Calculated properties

Q: What does HSE give for an unsaturated Ge bond with Ge_2Si back-bonds near the SiO2/Si0.25Ge0.75(001) interface, Si0.25Ge0.75 being strain-free (0.5 Å into the Si0.25Ge0.75 from interface 2, total charge -1, reaction: Ge-H + H in a bond of the channel → bare Ge + H2) (remark: one path at one site in one model; the bonds that change differ from those named; this method missed its lab check)?
A: The energy of the initial state relative to the neutral dangling bond alone, H2 in the gas and an electron at the conduction edge of Si0.25Ge0.75 is -0.76 eV and the energy of the transition state relative to the neutral dangling bond alone, H2 in the gas and an electron at the conduction edge of Si0.25Ge0.75 is 0.37 eV.